First-principles data

trigonal CuAgIrY₃Mg₃ [P3], Ir_Mg× defect, 27-atom cell, from the pure elements by hybrid DFT (HSE06) (remark: doubtful: it includes the strain energy of another functional's geometry) -> formation energy -0.38 eV
Li2MgGeS4 [I-4], neutral S vacancy, 32-atom cell, from the pure elements by DFT (r2SCAN) -> formation energy 2.61 eV
trigonal In₂V₃TiC₂ [P3m1], In_Ti× defect, 32-atom cell, from the pure elements by DFT (LDA) (remark: doubtful: it includes the strain energy of another functional's geometry) -> formation energy 3.71 eV
trigonal V₂NbTa₃C₆ [P3m1], Vac_C× defect (site 1 of 6), 48-atom cell, from the pure elements by hybrid DFT (HSE06) (remark: doubtful: it includes the strain energy of another functional's geometry) -> formation energy 0.37 eV